atomic Cl adsorbed on Ru(0001), with a quarter layer of O in hcp hollows (2×2), coverage of 0.99 × 10¹⁴ cm⁻²
functional: r2SCAN+rVV10
length of the shortest adsorbate-to-surface Cl-Ru bond: 2.48 Å

the gas-phase reaction InH2(SH) → InH2 + SH
functional: PBE0-D3(BJ)
remark: not checked against measurements
enthalpy of bond dissociation at 298 K: 327.9 kJ mol⁻¹
ΔrS(298 K, 1 bar): 139 J/(mol K)